Computed values

## theta-aluminum(III) oxide, Ga_Al–Mg_Al
PBE0 results
binding energy (positive if bound) for Ga_Al⁰ + Mg_Al⁺ -> (Ga_Al–Mg_Al)⁺: -0.01 eV
binding energy (positive if bound) for Ga_Al⁰ + Mg_Al⁰ -> (Ga_Al–Mg_Al)⁰: -0.01 eV
binding energy (positive if bound) for Ga_Al⁰ + Mg_Al⁻ -> (Ga_Al–Mg_Al)⁻: -0.01 eV

## monoclinic hafnium(IV) oxide, Ba_Hf–Fᵢ
PBE0 results
remark: Ba_Hf–F_i can rearrange into a lower defect; the host may rearrange around Ba_Hf(0); the host may rearrange around F_i(0); F_i can rearrange into a lower defect
binding energy (positive if bound) for Ba_Hf⁰ + Fᵢ⁰ -> (Ba_Hf–Fᵢ)⁰: 1.50 eV

## elemental silicon, Se_Si–V_Si
hybrid DFT (HSE06) results
binding energy (positive if bound) for EF at the VBM: 1.68 eV
binding energy (positive if bound) for EF at midgap: 2.48 eV
binding energy (positive if bound) for neutral pair from neutral constituents: 2.81 eV

## hexagonal lanthanum sesquioxide, Al_La–N_O
hybrid DFT (HSE06) results
remark: Al_La–N_O(+5) may not be converged; the host may rearrange around N_O(+5); N_O(+5) may not be converged
binding energy (positive if bound) for Al_La⁰ + N_O⁵⁺ -> (Al_La–N_O)⁵⁺: 1.79 eV

## zircon (ZrSiO₄), F_O–La_Zr
hybrid DFT (HSE06) results
binding energy (positive if bound) for EF at the VBM: 0.20 eV
binding energy (positive if bound) for EF at midgap: 0.59 eV
binding energy (positive if bound) for neutral pair from neutral constituents: 5.88 eV

## 4H-SiC (space group P63mc), C on Si's site next to interstitial F
hybrid DFT (HSE06) results
remark: the host may rearrange around C_Si–F_i(+1); C_Si–F_i can rearrange into a lower defect
binding energy (positive if bound) for C_Si⁰ + Fᵢ⁺ -> (C_Si–Fᵢ)⁺: 1.20 eV

## monoclinic indium gallium zinc oxide (space group P2/m, no. 10), W_In–V_Ga, ordered alloy structure
hybrid DFT (HSE06) results
remark: W_In–v_Ga(0) can rearrange into a lower defect; W_In–v_Ga can rearrange into a lower defect; W_In(+3) may not be converged; the host may rearrange around v_Ga(0); v_Ga can rearrange into a lower defect
binding energy (positive if bound) for EF at midgap: 2.65 eV

## aluminium nitride, Li_Al–V_N
hybrid DFT (HSE06) results
binding energy (positive if bound) for EF at the VBM: 1.44 eV
binding energy (positive if bound) for EF at midgap: 2.25 eV
binding energy (positive if bound) for EF at the CBM: -0.01 eV
binding energy (positive if bound) for neutral pair from neutral constituents: 5.65 eV

## gallium monophosphide, Si_Ga–Te_P
hybrid DFT (HSE06) results
binding energy (positive if bound) for Si_Ga⁺ + Te_P⁺ -> (Si_Ga–Te_P)²⁺: -0.55 eV
binding energy (positive if bound) for Si_Ga⁺ + Te_P⁺ + 2 e⁻ -> (Si_Ga–Te_P)⁰: 0.97 eV

## gallium monoarsenide, Sn_Ga–Hᵢ
hybrid DFT (HSE06) results
binding energy (positive if bound) for Sn_Ga⁺ + Hᵢ⁺ -> (Sn_Ga–Hᵢ)²⁺: -0.36 eV
binding energy (positive if bound) for Sn_Ga⁺ + Hᵢ⁻ -> (Sn_Ga–Hᵢ)⁰: 0.58 eV

## monoclinic zirconium(IV) oxide, Al_Zr–Ga_Zr
hybrid DFT (HSE06) results
binding energy (positive if bound) for Al_Zr⁰ + Ga_Zr⁰ -> (Al_Zr–Ga_Zr)⁰: 1.72 eV
binding energy (positive if bound) for Al_Zr⁻ + Ga_Zr⁻ -> (Al_Zr–Ga_Zr)²⁻: 0.11 eV

## tetragonal hafnium(IV) silicate (space group I4₁/amd, no. 141), P_Si–Ti_Hf
DFT (r2SCAN) results
binding energy (positive if bound) for P_Si⁺ + Ti_Hf⁰ -> (P_Si–Ti_Hf)⁺: 0.10 eV
binding energy (positive if bound) for P_Si⁺ + Ti_Hf⁻ -> (P_Si–Ti_Hf)⁰: 0.52 eV
binding energy (positive if bound) for P_Si⁺ + Ti_Hf²⁻ -> (P_Si–Ti_Hf)⁻: 0.99 eV
binding energy (positive if bound) for P_Si⁻ + Ti_Hf⁻ -> (P_Si–Ti_Hf)²⁻: 0.15 eV
binding energy (positive if bound) for P_Si⁻ + Ti_Hf²⁻ -> (P_Si–Ti_Hf)³⁻: 0.12 eV

## monoclinic ordered Hf₀.₅Zr₀.₅O₂ (space group Pc, no. 7), Ta_Hf–V_Hf, ordered alloy structure
PBE0 results
remark: Ta_Hf–v_Hf(-5) may not be converged; v_Hf can rearrange into a lower defect
binding energy (positive if bound) for Ta_Hf⁻ + V_Hf⁴⁻ -> (Ta_Hf–V_Hf)⁵⁻: -0.18 eV

## alpha-quartz silicon(IV) oxide, Zr_Si–V_Si
DFT (r2SCAN) results
remark: Zr_Si–v_Si can rearrange into a lower defect
binding energy (positive if bound) for Zr_Si⁰ + V_Si⁰ -> (Zr_Si–V_Si)⁰: 2.58 eV
binding energy (positive if bound) for Zr_Si⁰ + V_Si⁻ -> (Zr_Si–V_Si)⁻: 4.22 eV

## rhombohedral LaAlO3 (space group R-3c), N on O's site next to a vacancy of O
DFT (r2SCAN) results
binding energy (positive if bound) for N_O⁺ + V_O²⁺ -> (N_O–V_O)³⁺: 0.00 eV
binding energy (positive if bound) for N_O⁰ + V_O²⁺ -> (N_O–V_O)²⁺: 0.39 eV
binding energy (positive if bound) for N_O⁻ + V_O²⁺ -> (N_O–V_O)⁺: 0.58 eV
binding energy (positive if bound) for N_O⁻ + V_O⁺ -> (N_O–V_O)⁰: 0.36 eV
binding energy (positive if bound) for N_O⁻ + V_O⁰ -> (N_O–V_O)⁻: 0.18 eV

## c-diindium trioxide, Ge_In–Zr_In
hybrid DFT (HSE06) results
binding energy (positive if bound) for Ge_In⁺ + Zr_In⁺ -> (Ge_In–Zr_In)²⁺: -0.29 eV